| Crystal | Space group | Method | net spin moment [μB per atom] |
|---|---|---|---|
| Lu3Ni6Al2 | Im-3m | DFT-r2SCAN | 0.0 |